Computed values

SiH2F2* on Mo(110) by rev-vdW-DF2 (remark: some starts fell apart, so it may be short-lived) → zero-point energy change on adsorption -0.05 eV, net Bader charge on the adsorbate -0.76 e, work function change on adsorption (one adsorbate per 1.12 nm²) 0.35 eV, highest harmonic wavenumber of the adsorbate 1576 cm-1